Calculated properties

- Ni4CuIn (space group F-43m): r2SCAN elastic constant C11 235 GPa, elastic constant C12 136 GPa, elastic constant C44 65.6 GPa
- SrPdBi (space group Pnma): r2SCAN+rVV10 elastic constant C11 85.8 GPa, elastic constant C12 34.8 GPa, elastic constant C13 42.5 GPa, elastic constant C22 114 GPa, elastic constant C23 57.8 GPa, elastic constant C33 100 GPa
- monoclinic As1 Cu1 O4 Tl2 (space group P2₁, monoclinic): r2SCAN elastic constant C11 30.5 GPa, elastic constant C12 14.2 GPa, elastic constant C13 16.9 GPa, elastic constant C22 32.2 GPa, elastic constant C23 20.0 GPa, elastic constant C33 34.9 GPa
- triclinic CuCdCl₄·4H₂O (space group P1̄, triclinic): r2SCAN+rVV10 elastic constant C24 1.4 GPa, elastic constant C25 -2.4 GPa, elastic constant C26 -2.2 GPa, elastic constant C34 -0.6 GPa, elastic constant C35 -9.8 GPa, elastic constant C36 1.7 GPa
- La4Cu2Ag5 (space group P2/m): r2SCAN elastic constant C46 3.0 GPa
- monoclinic C₆H₄HgN₄S₂ (space group C2/c, monoclinic): r2SCAN+rVV10 elastic constant C44 12.7 GPa, elastic constant C55 5.9 GPa, elastic constant C66 4.5 GPa, elastic constant C15 -2.3 GPa, elastic constant C25 -2.6 GPa, elastic constant C35 -1.0 GPa
- Hf7P4 (space group C2/m): r2SCAN elastic constant C46 6.3 GPa
- triclinic Ir1 N1 Ti6 (space group P1̄, triclinic): r2SCAN elastic constant C44 97.3 GPa, elastic constant C55 80.9 GPa, elastic constant C66 57.5 GPa, elastic constant C14 0.5 GPa, elastic constant C15 10.6 GPa, elastic constant C16 14.0 GPa